First-principles data

1. Cd2SnS2Se [P3m1]: HISS calculated smallest direct gap 1.639 eV